Calculated properties

We ran r2SCAN on tetragonal Ir3Ni (I4/mmm) and found that its E_f is 0.05 eV/atom.